Computed values

crystal & case & theory & remark & calculated gap of the cell at Γ (at the transition state) [eV] \\
\hline
non-crystalline CaMgSi2O6 & reaction Si-O + NH3 → Si-NH2 + H-O of one molecule with one Si-O bond, at one 1.6 Å bond picked as typical, with the attacked Si bonded to 4 O, and the leaving O to 1 Si, 1 Mg and 1 Ca at angles of 118° and 144° to the bond & PBE0-D3(BJ) on r²SCAN+rVV10 geometries & a learned potential made the glass; leaves out any barrier to the bond's final parting & 5.75 \\